Computed values

Crystal, System, Theory, Remark, Result
oxygen-vacancy–nitrogen complex near the interface of amorphous-HfO2-capped monolayer MoS2, distance from interface 1 into the amorphous HfO2: 1.1 Å, r2SCAN+rVV10, one site in one model; the defect moves or rebonds away from this site; a lower structure may be missing; not checked against measurements, "reaction energy for passivation exchanging atoms with gas-phase N2, Fermi level at mid-gap of monolayer MoS2, exothermic negative 2.21 eV; passivation reaction energy (negative if exothermic) from NH3, releasing 3/2 H2 (Fermi level at mid-gap of monolayer MoS2) 3.20 eV"
O-deficient site (V_O) with added N close to the a-HfO2/a-InGaZn4O7 interface, distance from interface 1 into the amorphous HfO2: 1.0 Å, HSE06, one site in one model; the defect moves or rebonds away from this site; a lower structure may be missing; includes a wider rearrangement of the stack; not checked against measurements, "reaction energy of passivation with N2 as the atomic reservoir, E_F at midgap of amorphous InGaZn4O7 (negative if exothermic) 1.95 eV; passivation reaction energy at the midgap Fermi level of amorphous InGaZn4O7, NH3 consumed and 3/2 H2 formed (negative if exothermic) 3.06 eV"
O-deficient site (V_O) with added N close to the a-ZrO2/a-SiO2 interface, distance from interface 1 into the amorphous ZrO2: 0.3 Å, HSE06, one site in one model; a lower structure may be missing; not checked against measurements, "reaction energy of passivation with N2 as the atomic reservoir, E_F at midgap of amorphous ZrO2 (negative if exothermic) 0.77 eV; passivation reaction energy at the midgap Fermi level of amorphous ZrO2, NH3 consumed and 3/2 H2 formed (negative if exothermic) 1.88 eV"
N-decorated V_O near the interface between amorphous Al2O3 and the (-201) face of β-Ga2O3, distance from interface 1 into the amorphous Al2O3: 1.1 Å, r2SCAN, one site in one model; a lower structure may be missing; not checked against measurements, "passivation reaction energy (negative if exothermic) exchanging atoms with N2 molecules (Fermi level at mid-gap of β-Ga2O3) 0.37 eV; passivation reaction energy (negative if exothermic) from NH3, releasing 3/2 H2 (Fermi level at mid-gap of β-Ga2O3) 1.36 eV"
O-deficient site (V_O) with added N close to the a-HfO2/a-SiO2 interface, distance from interface 1 into the amorphous HfO2: 1.2 Å, HSE06, one site in one model; a nearby site is lower; a lower state of another sort isn't counted; a lower structure may be missing; not checked against measurements, "reaction energy of passivation with N2 as the atomic reservoir, E_F at midgap of amorphous HfO2 (negative if exothermic) 0.30 eV; passivation reaction energy at the midgap Fermi level of amorphous HfO2, NH3 consumed and 3/2 H2 formed (negative if exothermic) 1.42 eV"
near-interfacial V_O (N added) in GeO2/Ge(001), distance from interface 1 into the amorphous GeO2: 0.4 Å, r2SCAN, one site in one model; not checked against measurements, "ΔE_pass (molecular N2 reference, E_F at Ge midgap, negative if exothermic) 0.39 eV; defect passivation energy with NH3 as the reactant and 3/2 H2 as the byproduct (Fermi energy at the center of the germanium bandgap, negative if exothermic) 1.38 eV"